First-principles data

Formula  Space group  Case  Theory  Remark  Result
GeSnO2  P4mm  on the lattice of CdSnO2  r2SCAN+rVV10  -  direction-averaged hole mass m_h (harmonic mean) 1.101 m_e
Bi2TiCrO8  I-4  -  WC  doubtful: it includes the strain energy of another functional's geometry  formation energy from the elements -1.89 eV per atom